Calculated properties

Task: estimate the r²SCAN+rVV10 result for a zero-bias MIM junction of FE Hf₀.₅Zr₀.₅O₂(111) (Pca2_1) with Ru(0001) on both sides (6 cation planes thick, ordered alloy, hcp Ru strained to fit the film, abrupt single-domain model, polarization counted from cubic fluorite, with Mo in place of the metal of the electrode's first plane at its top interface, polarized toward the top interface, at the interface that the polarization points away from) (remark: not checked against measurements).
Answer: areal density of contacts from the film's Hf to the electrode's Ru 15.5 per nm², shortest length of contacts from the film's Hf to the electrode's Ru 2.98 Å and mean length of contacts from the film's Hf to the electrode's Ru 3.41 Å